When NbO5P in P42/mbc, tetragonal is calculated with r2SCAN, the density is 3.37 g/cm³, the energy above competing phases is 63 meV/atom and the cohesive energy is 6.06 eV/atom.